formula  system  theory  remark  initial-state Bader charge of F (no core hole) [e]  Bader atomic charge q(F) in the core-hole final state, hole charge counted [e]  adsorbate Bader electron gain in the core-hole state (overstates charge transfer)
fluorinated monoclinic HfO₂(001) surface with 7.6 bridging F atoms per nm²  F atom (bonded to 2 Hf of the surface) of reacted NF3 (split into NO (with O from the slab, with no bond to the surface) and 3 × F (on Hf)), areal coverage of 0.95 per square nanometer  r²SCAN on r²SCAN+rVV10 geometries  one of several forms of this termination; the surface is metastable, as it has a lower form; other products may be lower  -0.72  0.01  0.25